{"formula": "AgPTe2", "sg": "R-3m", "xc": "r2SCAN+rVV10", "volume [Å³ per atom]": 23.8}
{"formula": "ScSbO3", "sg": "R-3", "xc": "r²SCAN", "net magnetization [μB per atom]": 0.00}
{"formula": "AsTe4I", "sg": "P3m1", "xc": "r2SCAN+rVV10", "DOS effective mass of electrons mde [m₀]": 0.27, "electron effective mass in the lightest direction [m₀]": 0.21, "electron effective mass in the heaviest direction [m₀]": 0.42, "energy separation to the next conduction band at the CBM [eV]": 0.42, "density of states effective mass of holes mdh [m₀]": 1.72, "effective hole mass mh* along the direction of smallest mass [m₀]": 0.46}
{"formula": "Th2COF2", "sg": "R3m", "xc": "DD-r2SCANH with spin-orbit coupling", "calculated band-gap energy [eV]": 3.30}
{"formula": "LiTa2S4", "sg": "P-3m1", "xc": "r²SCAN", "density ρ [g/cm³]": 6.67, "E_hull (compound itself excluded from the hull) [meV/atom]": 32, "cohesive energy per atom [eV/atom]": 5.54, "density of states at the Fermi energy [per eV per atom]": 0.33}
{"formula": "RbAg2Sc3Te6", "sg": "C2/m", "xc": "r2SCAN+rVV10", "ΔHf [eV/atom]": -1.11}
{"formula": "Ca2AgAl3", "sg": "R-3m", "xc": "linear response in r2SCAN", "electron-phonon coupling constant λ": 0.38}
{"formula": "TlSbF6", "sg": "R-3", "xc": "HSE", "calculated band-gap energy [eV]": 5.46}
{"formula": "ThRuC2", "sg": "Amm2", "xc": "r²SCAN", "density ρ [g/cm³]": 10.25, "E_hull (compound itself excluded from the hull) [meV/atom]": 59, "cohesive energy per atom [eV/atom]": 7.16, "density of states at the Fermi energy [per eV per atom]": 0.20}
{"formula": "LiBeCl3", "sg": "C2/m", "case": "gap: HSE06, wavelength: 589, thickness: 500", "xc": "an independent-particle absorption spectrum (r2SCAN+rVV10, shifted to HSE06's gap)", "calculated optical absorption edge minus bandgap [eV]": 0.19, "spread in the absorption edge across light polarizations [eV]": 0.38, "linear absorption coefficient at a wavelength of 589 nm [per μm]": 0.00, "maximum theoretical power conversion efficiency (PCE) of a solar absorber layer 500 nm thick [%]": 0.0, "RI at 589 nm": 1.72, "Δn at 589 nm": 0.025}
{"formula": "CuZn3", "sg": "P63/mmc", "xc": "r²SCAN", "phonon-limited resistivity along the most conductive direction at 300 K [uOhm cm]": 3.58}
{"formula": "Ti2Mo", "sg": "I4/mmm", "xc": "r²SCAN", "ΔHf [eV/atom]": -0.04}